When ordered Mo2.5W0.5FeS4 in P1 is calculated with r2SCAN meta-GGA, the largest single-site spin moment (m_max) is 3.365 μB and the energy relative to the composition-weighted average of Mo3FeS4 and W3FeS4 in their P-1 forms is -3.4 meV per atom.

We ran DFT (PBEsol) on a neutral magnesium antisite on the copper site (Mg_Cu) (site 1 of 2) in AlCu6Mg in P-6m2 (24-atom cell, from the pure elements) and found that its E_form is 0.58 eV.

When an arsenic atom occupying a tellurium lattice site (As_Te) (site 2 of 4) in Sn2Pb3SeTe4 in Cm (1 in 12) is calculated with r2SCAN meta-GGA, the substitution energy E_sub is 1.09 eV.

We ran r2SCAN meta-GGA on ordered Ag2Si0.5Ge0.5S3 in P21 (remark: doubtful: the cell and its end members may not have kept one structure) and found that its energy relative to the composition-weighted average of Ag2SiS3 and Ag2GeS3 in their P21/c forms is 1.060 meV per atom.

When the neutral tin vacancy (V_Sn) in ZnSnSe2 in P63mc (32-atom cell) is calculated with r2SCAN+D3(BJ), the computed widest band gap in the vicinity of the Fermi level is 0.760 eV and the computed HOMO-LUMO gap is 0.000 eV.

When the (100) surface plane of Ca2SrBaSb2O in I4mm (7.2 Å film) is calculated with MACE-MPA-0 (machine-learned potential), the surface energy is 0.77 J/m2.

When the (010) surface plane of Si3Ge2Sn in Cm (4.0 Å film, hydrogen-capped) is calculated with sX-LDA, the ionization potential is 5.29 eV.

We ran MS0 on the (11-20) surface plane of AlWV in P3m1 (4.3 Å film) (remark: doubtful: it includes the strain energy of another functional's geometry) and found that its surface energy is 2.75 J/m2.

We ran DFT (PBEsol) on a neutral lanthanum antisite on the yttrium site (La_Y) in Y2LaMg5 in I4/mmm (40-atom cell) and found that its DOS near EF (about ±0.4 eV) is 0.815 states/eV per atom.

When the (100) surface of Ti4Ta4W3 in C2/m (14.4 Å film) is calculated with HSE06 hybrid DFT, the work function is 3.32 eV.

We ran r2SCAN meta-GGA on AuRh2Ba5 in Fmmm and found that its a-axis lattice constant is 11.88 Å, its b is 11.89 Å and its length of lattice vector c is 15.52 Å.

We ran HSE06 hybrid DFT on the (100) surface plane of SnRhIrLaP in P4/nmm (4.1 Å film) (remark: doubtful: it includes the strain energy of another functional's geometry) and found that its surface energy is 1.14 J/m2.

We ran DFT (PBEsol) on a neutral nickel antisite on the boron site (Ni_B) in Ni2B in Fm-3m (24-atom cell) and found that its DOS near EF (about ±0.4 eV) is 0.569 states/eV per atom.

We ran PET-MAD-S 1.6+D3(BJ) (machine-learned potential) on Ga2Se5 in C2/m and found that its cell volume per atom is 24.8 Å3/atom.

We ran N12 on the (010) surface plane of CdTlBr3 in Pnma (8.2 Å film) (remark: doubtful: a label or description may not fit the structure that was computed) and found that its ionization potential is 6.35 eV.

We ran PET-MAD-S 1.6 (machine-learned potential) on a neutral Al interstitial in IrAl5 in I4/mcm (24-atom cell, Ir-rich) and found that its E_form is 2.46 eV.

When the (110) surface plane of GaPd4Y5 in P4/mmm (9.8 Å film) is calculated with HSE06 hybrid DFT (remark: doubtful: it includes the strain energy of another functional's geometry), the surface energy is 1.09 J/m2.

We ran DFT (PBEsol) on the (010) surface of MgHg2SeTe2 in Cm (6.8 Å film) and found that its CBM depth below vacuum is 4.00 eV.

We ran HSE06 hybrid DFT on the neutral tantalum vacancy (V_Ta) (site 2 of 2) in ordered Ta0.5Nb0.5As0.5P0.5 in Cc (32-atom cell, from the pure elements) and found that its E_form is 4.24 eV.

When MnFe2Co3Ni6 in P2/m is calculated with DFT-LDA, the DOS near EF (about ±0.4 eV) is 1.155 states/eV per atom, the spin polarisation of the electronic states near the Fermi level is -3.75 % and the largest single-site spin moment (m_max) is 2.607 μB.

When P substituting for Te (site 1 of 2) in Cd5Se3Te2 in Cm (1 in 6) is calculated with DFT (PBEsol), the substitution energy E_sub is 1.29 eV.

We ran r2SCAN meta-GGA on an arsenic atom occupying a titanium lattice site (As_Ti) in orthorhombic perovskite TiBaO3 (1 in 6) (remark: doubtful) and found that its substitution energy E_sub is 7.35 eV.

We ran HSE06 hybrid DFT on FeAsO4 in Pmn21 (remark: not the ground state) and found that its total magnetic moment per atom is 0.83 μB per atom.

When the (110) surface plane of IrRuSc2 in Fm-3m (4.5 Å film) is calculated with r2SCAN meta-GGA, the DOS near EF (about ±0.2 eV) is 1.040 states/eV per atom.

When the (001) surface plane of Al6CoRh2Ru3 in Immm (6.3 Å film) is calculated with DFT (PBEsol), the computed band gap Eg is 0.00 eV.

We ran r2SCAN meta-GGA on Pb7MgSe7S in Cm and found that its avg. distance from Se to its 6 NNs is 3.048 Å and its avg. distance from S to its 6 NNs is 3.009 Å.

When β-MgMoO4 in C2/m is calculated with EV93, the median optical excitation energy is 7.455 eV.

We ran PBEsol+DMFT on MnY2Se4 in I41/amd and found that its largest long-lived d-shell local moment in the paramagnetic state is 4.811 μB and its largest instantaneous d-electron local moment is 4.831 μB.

We ran HSE06 hybrid DFT on the (100) surface plane of CoIr3 in Imm2 (4.0 Å film) (remark: doubtful: it includes the strain energy of another functional's geometry) and found that its surface energy is 2.92 J/m2.

When Co8MoNb3 in P3m1 is calculated with PET-OMat-S (machine-learned potential), the arithmetic mean of the Voigt and Reuss shear moduli is 93.83 GPa, the Hill Young's modulus EH is 242.6 GPa, the C11 is 350.4 GPa, the C12 is 129.9 GPa, the C13 is 120.9 GPa and the C33 is 316.0 GPa.

We ran rev-vdW-DF2 on a neutral indium antisite on the sulfur site (In_S) in ordered InSe0.5S0.5 in P-3m1 (32-atom cell, from the pure elements) and found that its E_form is 2.82 eV.

When a neutral Ti vacancy (next to 4 Cu and 4 Ru) in Ti3RuCu2 in P4/mmm (24-atom cell) is calculated with HSE12 (remark: doubtful), the total spin moment ms of the cell is 7.458 μB.